GGA-PBEsol run on Co3Ni (No. 221) finished: electron-phonon resistivity at 300 K = 2 μΩ cm
GGA-PBEsol run on Pd7P3 (R-3) finished: electron-phonon resistivity at 300 K = 69 μΩ cm